## monoclinic ReTl2Br6 [C2/m], 2D slab, 2L
r2SCAN+rVV10 results
remark: not the ground state
maximum spin magnetic moment on a single atom: 2.143 μB

## CsKLaBiSe4 [P2/m]
SevenNet-0 (machine-learned potential) results
transverse sound velocity vt of the polycrystalline aggregate: 1.590 km s⁻¹
ΘD (elastic): 162.3 K

## monoclinic Al3Ga2O8 [C2/m]
LDA results
calculated bandgap energy: 0.00 eV

## MnNiSe4 [C2/m]
GAM results
remark: doubtful: it includes the strain energy of another functional's geometry
formation energy per atom: 0.03 eV per atom